First-principles data

crystal & case & method & remark & mean Cl-Si ICOHP (added Cl bonded to 1 Si) [eV] & mean Cl-Si bond order ICOBI (added Cl bonded to 1 Si) \\
\hline
Cl/Si(111), coverage 2.6 Cl nm⁻², adsorbed on the clean 2×2 adatom/rest-atom reconstruction & 1.53 nm² supercell & r2SCAN+rVV10 & a rebuilt layer, which a real surface needn't reach; from a provisional projection & -6.91 & 0.87 \\
4H-SiC(000$\bar{1}$) with each top C singly capped by H, 9.2 H per nm² of which are replaced by Cl & 0.98 nm² supercell & r2SCAN+rVV10 & a rebuilt layer, which a real surface needn't reach; from a provisional projection; on the hexagonally stacked one of this polytype's two terraces & -7.88 & 0.91 \\